r²SCAN run on ordered W0.75Mo0.25 (space group P4/mmm) finished: states at the Fermi level per eV per atom of its element (W 5d) = 0.37, states at the Fermi level per eV per atom of its element (Mo 4d) = 0.53
r²SCAN run on La3Co7Pt2 (space group R-3m) finished: states at the Fermi level per eV per atom of its element (La 5d) = 0.24, states at the Fermi level per eV per atom of its element (La 4f) = 0.042, states at the Fermi level per eV per atom of its element (Co 3d) = 0.32, states at the Fermi level per eV per atom of its element (Pt 5d) = 0.096
r²SCAN run on La2RhPt3As4 (space group P-4m2) finished: states at the Fermi level per eV per atom of its element (La 5d) = 0.29, states at the Fermi level per eV per atom of its element (La 4f) = 0.057, states at the Fermi level per eV per atom of its element (Rh 4d) = 1.03, states at the Fermi level per eV per atom of its element (Pt 5d) = 0.24, states at the Fermi level per eV per atom of its element (As 4s) = 0.030, states at the Fermi level per eV per atom of its element (As 4p) = 0.23
r²SCAN run on Sc5As3 (space group Pnma) finished: states at the Fermi level per eV per atom of its element (Sc 3d) = 1.00, states at the Fermi level per eV per atom of its element (As 4s) = 0.005, states at the Fermi level per eV per atom of its element (As 4p) = 0.059